Computed values

- zinc oxide, $\mathrm{H_{i}}$-$\mathrm{V_{O}}$ complex, net spin 0 μB at charge +3 and 1 μB at charge +2, in a metastable form at charge +3: hybrid DFT (HSE06) (remark: one charge is never the lowest (negative U); the pair isn't bound at some charges) transition level above valence band (+3/+2) 1.27 eV, transition level below conduction band (+3/+2) 1.28 eV